{"formula": "Ni3Ti (1 0 0)", "sg": "I4/mmm", "case": "5.3 Å thick film", "xc": "TM", "density of electronic states g(E) within roughly 0.2 eV on either side of the Fermi level [states/eV per atom]": 1.066}
{"formula": "RuPdGa2", "sg": "Fm-3m", "case": "(110) surface, 10.7 Å film", "xc": "LDA", "remark": "doubtful", "density of electronic states g(E) within roughly 0.2 eV on either side of the Fermi level [states/eV per atom]": 0.436}
{"formula": "SnIn2Au3", "case": "(010)-cut slab, around 8 Å in thickness, indices relative to the ordered structure's axes, outermost In exchanged for Bi", "xc": "r²SCAN", "remark": "doubtful", "density of electronic states g(E) within roughly 0.2 eV on either side of the Fermi level [states/eV per atom]": 0.311}
{"formula": "Y3PtPd2In3", "sg": "P-62m", "xc": "vdW-DF", "density of electronic states g(E) within roughly 0.2 eV on either side of the Fermi level [states/eV per atom]": 0.766}